α-CsPbBr3, uniaxial [110] strain of +3%, laterally clamped by PBEsol (remark: doubtful: the result may have an error that comes from the set-up or the analysis) → mean electron effective mass 0.22 m_e
ordered K3Ta0.5Nb0.5S8 (C2) by PBE → mean electron effective mass 1.13 m_e
K2NiF4-type Sr2ZrO4, biaxially strained by +2.4% in the (001) plane, cell otherwise fixed by r2SCAN (remark: doubtful) → mean electron effective mass 0.57 m_e
ordered BaZr0.5Ti0.5O3 (P4/mmm), uniaxial strain ∥ [001]: -1% by r2SCAN → mean electron effective mass 0.67 m_e
Cu2GaAlO4 (P-3m1) by revPBE+D3(BJ) → mean electron effective mass 0.55 m_e
BiSbTe3, ultrathin sheet, under an in-plane biaxial strain of +3% by PBEsol → mean electron effective mass 0.08 m_e
HfZr3O8 (R-3m) by r2SCAN → mean electron effective mass 0.93 m_e
Na2KS3 (Amm2) by PBE → mean electron effective mass 0.50 m_e
Pb3HfTi2O9 (Cmmm) by AM05 → mean electron effective mass 0.72 m_e
ordered WS1.25Se0.75 (P3m1), biaxially strained by -3% in the (0001) plane, cell otherwise fixed by GFN1-xTB (tight binding) → mean electron effective mass 0.60 m_e
beta-BeO by r2SCAN → mean electron effective mass 0.58 m_e
Sc2AlN3 (C2/m), uniaxial strain ∥ [100]: -1.5% by PBE → mean electron effective mass 0.28 m_e